## intermetallic PdNiPb (P4/nmm, no. 129)
GGA-PBEsol results
resistivity times mean free path, ρλ (along c): 12.87 10⁻¹⁶ Ω m²

## intermetallic RhPtAl2 (P4/mmm, no. 123)
GGA-PBEsol results
resistivity times mean free path, ρλ (along c): 24.03 10⁻¹⁶ Ω m²

## LaAl2Ge2 (P-3m1)
GGA-PBEsol results
resistivity times mean free path, ρλ (along c): 58.59 10⁻¹⁶ Ω m²

## alpha-Hf
DFT-LDA results
resistivity times mean free path, ρλ (along c): 10.82 10⁻¹⁶ Ω m²

## tantalum silicide (Ta2Si) (I4/mcm, no. 140)
GGA-PBEsol results
resistivity times mean free path, ρλ (along c): 15.86 10⁻¹⁶ Ω m²

## calcium palladium germanide (CaPd2Ge2) (I4/mmm, no. 139)
GGA-PBEsol results
resistivity times mean free path, ρλ (along c): 11.62 10⁻¹⁶ Ω m²

## intermetallic Ni2SnBi (P-6m2, no. 187)
GGA-PBEsol results
resistivity times mean free path, ρλ (along c): 15.90 10⁻¹⁶ Ω m²

## intermetallic W4Ti (R-3m, no. 166)
GGA-PBEsol results
resistivity times mean free path, ρλ (along c): 14.22 10⁻¹⁶ Ω m²

## ZrVC2 (P4/mmm), on the lattice of ZrTaC2
GGA-PBEsol results
remark: doubtful
resistivity times mean free path, ρλ (along c): 8.425 10⁻¹⁶ Ω m²

## intermetallic Ru3Ir (P-6m2, no. 187)
GGA-PBEsol results
remark: doubtful
resistivity times mean free path, ρλ (along c): 5.724 10⁻¹⁶ Ω m²

## alpha-Tl
WC results
resistivity times mean free path, ρλ (along c): 8.676 10⁻¹⁶ Ω m²

## L10 AuCu (P4/mmm, no. 123)
WC results
resistivity times mean free path, ρλ (along c): 9.106 10⁻¹⁶ Ω m²

## nickel thallium selenide (Ni2TlSe2) (I4/mmm, no. 139)
GGA-PBE results
resistivity times mean free path, ρλ (along c): 21.54 10⁻¹⁶ Ω m²

## yttrium aluminum germanide (YAl2Ge2) (P-3m1, no. 164)
GGA-PBEsol results
resistivity times mean free path, ρλ (along c): 90.36 10⁻¹⁶ Ω m²

## HfNi2Si2 (I4/mmm)
GGA-PBE results
resistivity times mean free path, ρλ (along c): 7.371 10⁻¹⁶ Ω m²

## Ni2AgAl2 (R-3m)
GGA-PBEsol results
resistivity times mean free path, ρλ (along c): 13.64 10⁻¹⁶ Ω m²

## Ta2NbCN2 (P3m1, no. 156)
GGA-PBEsol results
resistivity times mean free path, ρλ (along c): 85.89 10⁻¹⁶ Ω m²

## InGaAs2 (R-3m)
GGA-PBEsol results
resistivity times mean free path, ρλ (along c): 8.435 10⁻¹⁶ Ω m²

## intermetallic CuIn3 (P4/mmm, no. 123)
GGA-PBE results
resistivity times mean free path, ρλ (along c): 10.14 10⁻¹⁶ Ω m²

## hcp Zr
GGA-PBEsol results
resistivity times mean free path, ρλ (along c): 9.360 10⁻¹⁶ Ω m²

## 1T-PdSe2 (P-3m1, no. 164)
rev-vdW-DF2 results
remark: doubtful
resistivity times mean free path, ρλ (along c): 15.41 10⁻¹⁶ Ω m²

## hexagonal WC (P-6m2), at 4 GPa
GGA-PBEsol results
resistivity times mean free path, ρλ (along c): 26.59 10⁻¹⁶ Ω m²

## intermetallic TiTaCo2 (P4/mmm, no. 123)
GGA-PBE results
resistivity times mean free path, ρλ (along c): 16.25 10⁻¹⁶ Ω m²

## calcium iron phosphide (CaFe2P2) (I4/mmm, no. 139)
GGA-PBEsol results
resistivity times mean free path, ρλ (along c): 12.73 10⁻¹⁶ Ω m²

## ReMoS2Te2 (P3m1, no. 156)
PBE+D3(BJ) results
resistivity times mean free path, ρλ (along c): 336.5 10⁻¹⁶ Ω m²

## intermetallic AgCuAl2 (R3m, no. 160)
GGA-PBE results
resistivity times mean free path, ρλ (along c): 10.33 10⁻¹⁶ Ω m²

## ordered HfSSe0.5Te0.5 (P3m1, no. 156)
PBE+D3(BJ) results
resistivity times mean free path, ρλ (along c): 348.5 10⁻¹⁶ Ω m²

## nickel cobalt silicide (NiCo2Si3) (P4/mmm, no. 123), using the RuCo2Si3 cell parameters
GGA-PBEsol results
resistivity times mean free path, ρλ (along c): 18.80 10⁻¹⁶ Ω m²

## scandium nickel silicide (ScNi2Si2) (I4/mmm, no. 139)
GGA-PBEsol results
resistivity times mean free path, ρλ (along c): 6.441 10⁻¹⁶ Ω m²

## Hf2TaC2N (P-3m1, no. 164)
GGA-PBEsol results
resistivity times mean free path, ρλ (along c): 16.65 10⁻¹⁶ Ω m²

## ε-Ti2N
GGA-PBE results
resistivity times mean free path, ρλ (along c): 7.600 10⁻¹⁶ Ω m²

## strontium palladium germanide (SrPd2Ge2) (I4/mmm, no. 139)
GGA-PBEsol results
resistivity times mean free path, ρλ (along c): 11.74 10⁻¹⁶ Ω m²